Calculated properties

Calculations on trigonal YScCu2O4 in P-3m1 with HSE06 yield a cell length a of 3.380 Å, a c of 11.38 Å, a crystallographic density Dx of 4.790 g/cm³, a mean nearest-neighbor separation of 1.919 Å and a minimum distance between any two atoms of 1.823 Å.
Calculations on a (1 0 0)-oriented surface of monoclinic Zr2Pt2Ga in C2/c (film 13.3 angstroms in thickness) with r2SCAN yield a surface energy per unit area of 1.95 J/m^2.
Calculations on the (110) surface of MgHf4Zr5 in P4/mmm (8.9 Å film) with r2SCAN yield a workfunction of 3.78 eV.
With rVV10, we obtain for trigonal Hf2TiSe6 in P-31m an average volume per atom of 24.7 Å^3/atom.
Calculations on a (1 1 0)-oriented surface of fluorite-type radium fluoride (film 6.7 angstroms in thickness) with HSEsol yield an E_vac − E_VBM of 7.43 eV.
Calculations on the (11-20) surface of RbBrF6 in R-3m (11.7 Å film) with HSE06 yield an electron affinity of 3.70 eV.
With SOGGA, we obtain for orthorhombic MnFe3Co2 in Cmmm a net spin moment of 2.22 Bohr magnetons per atom.
Calculations on the (110) surface of Li3SbO4 in P2/c (7.6 Å film) with HSE06 yield a mean nearest-neighbor separation of 1.880 Å, a separation of the film's two opposite outermost atomic planes of 6.597 Å and a minimum distance between any two atoms of 1.758 Å.
Calculations on the point defect S_Te in merenskyite (palladium ditelluride) (1-in-36 replacement) with vdW-DF3-opt1 (remark: doubtful: it includes the strain energy of another functional's geometry) yield a substitution energy of 0.18 eV.
Calculations on triclinic In2CrMnO6 in P1 with PBEsol+DMFT yield a highest long-lived on-site d-electron moment in the paramagnetic (PM) phase of 3.898 Bohr magnetons and a highest instantaneous on-site magnetic moment of the d electrons of 3.970 Bohr magnetons.
With PBEsol, we obtain for the neutral point defect V_Ca in tetragonal SrCaAg in I4mm (27-atom supercell, referenced to the pure elements) a ΔEf of 1.12 eV.
With PBEsol+DMFT, we obtain for a (1 0 0)-oriented surface of tetragonal Pt5NiGeSi2 in I-4m2 (film 3.9 angstroms in thickness) a calculated band-gap energy of 0.00 eV.